Computed values

formula, space group, case, functional, "nearest-neighbour O–Te distance, charge state 0 [Å]", O dopant offset from the lattice site at q = 0 [Å], "nearest-neighbour O–Te distance, charge state -2 [Å]", O dopant offset from the lattice site at q = -2 [Å]
trigonal Te, P3121, O on Te's site, HSE06, 2.01, 1.01, 1.89, 1.20